r2SCAN meta-GGA gives a slab model of the (110) surface of Pd2ZrMg (approx. thickness 9 Å, Ga instead of the outermost Mg) (remark: doubtful) a density of electronic states g(E) within roughly 0.2 eV on either side of the Fermi level of 0.585 states/eV per atom.
DFT (PBEsol) gives the Al5Cu2CoRu(010) surface (#44) (6.2 Å slab) a surface energy of 1.3 J/m^2.